Simulation summary

We ran MS0 on MgY2Zn in Fm-3m, cubic and found that its E_form is -0.21 eV per atom.